HISS run on α-quartz SiO2 [P3_221], point defect V_O, N↑ − N↓ equivalent to 0 μB at q = 0 and 1 μB at q = -1 (remark: the same atoms are lower as another defect; such values missed their lab check) finished: E_rel (q = 0, from the q = -1 geometry) = 2.00 eV, Huang–Rhys S of the final charge state 0 after a vertical transition at the geometry of charge state -1 = 64, effective phonon energy at charge 0, 0/-1 configuration coordinate = 27 meV, effective phonon energy at charge -1, 0/-1 configuration coordinate = 29 meV, emission bandwidth at 0 K for hole capture by a center of charge -1 = 0.67 eV
HSE06 on r2SCAN geometries run on Si [Fd-3m], In substituting for Si at the 30° Shockley partial, Burgers vector 1/6⟨112⟩, line along ⟨110⟩, glide plane (111), core structure: glide set, with its core atoms paired along the line, one defect per 15.4 Å of line (remark: the same calculation in r2SCAN missed its lab check) finished: defect–dislocation interaction energy, attraction counted as positive, Fermi energy 0.16 eV above the valence band edge = 0.71 eV, defect–dislocation interaction energy, attraction counted as positive, Fermi energy 1.11 eV above the valence band edge = 0.52 eV
B2GP-PLYP-D3(BJ)//ωB97X-D3(BJ) run on gas-phase negative ion formation via e⁻ + PH2F → PH2 + F⁻ (remark: not checked against measurements) finished: thermochemical threshold at 0 K = 1.31 eV
HSE06 on r2SCAN+rVV10 geometries run on charge-compensated La/Gd co-doped polar orthorhombic ZrO2 (Pca2_1) with La on 3.12% and Gd on 3.12% of cation sites and vacancies on 1.56% of O sites, fully relaxed Zr30LaGdO63 supercell, one special quasi-random structure (remark: not checked against measurements; 4f levels left out) finished: computed electronic band gap (counting any defect levels) = 4.9 eV
HSE06 + Boltzmann transport with a constant mean free path run on Rh5Sc3B2 [P4/mbm], r2SCAN-relaxed structure (remark: the same calculation in r2SCAN missed its lab check; so anisotropic that a polycrystal's value can lie far from the mean) finished: normal Hall coefficient at 295 K (low field along a, negative for n-type conduction) = 7.81 ×10⁻¹⁰ m³/C, weak-field ordinary Hall constant at 295 K for a c-axis field (positive if hole-like) = 17.4 ×10⁻¹⁰ m³/C, orientationally averaged weak-field ordinary Hall coefficient at 295 K = 11.0 ×10⁻¹⁰ m³/C
HSE06 on r2SCAN geometries run on amorphous InGaZnO4 (cooled at 270 K/ps), O atom (bonded to 1 In, 1 Ga and 2 Zn; 3.18 Å from the defect) at an O vacancy holding two H (charge +2; as one H on metal and a hydroxyl; the missing O was bonded to 2 In and 2 Zn; nearest metals Zn at 1.7 Å, Zn at 1.9 Å, In at 2.9 Å, In at 3.4 Å and Ga at 3.5 Å) (remark: such values missed their lab check; a learned potential made the glass; includes a lasting rearrangement of the glass) finished: ¹⁷O NMR quadrupolar coupling parameter C_Q = 2.31 MHz
rev-vdW-DF2//r2SCAN+rVV10 run on clean (100)-oriented TiN surface, reaction [C6H5N]H* + Mo(NtBu)2(NMe2)2 → [C6H5N]Mo(NtBu)2(NMe2)* + HNMe2 (Mo(NtBu)2(NMe2)2 = bis(tert-butylimido)bis(dimethylamido)molybdenum) at a full inhibitor layer of aniline (bound by aniline → C6H6N* + ½ H2; 4.5 per nm²), less one molecule per cell,, 1.78 nm² supercell (remark: not checked against measurements; an unconfirmed saddle) finished: transition-state energy relative to the separated reactants = 1.02 eV, activation barrier from the adsorbed state = 1.65 eV
r2SCAN run on amorphous Ga2O3 (a-Ga2O3), O atom (bonded to 4 Ga; 2.47 Å from the defect) at an O vacancy holding one H (charge -1; as H on metal; the missing O was bonded to 3 Ga; nearest metals Ga at 1.3 Å, Ga at 1.6 Å, Ga at 2.6 Å, Ga at 3.5 Å and Ga at 3.5 Å) (remark: such values missed their lab check; a learned potential made the glass; metals trap two of the electrons, and in HSE06 such forms are almost never as stable as charge +1) finished: ¹⁷O NMR quadrupolar coupling parameter C_Q = -1.80 MHz, EFG tensor asymmetry = 0.78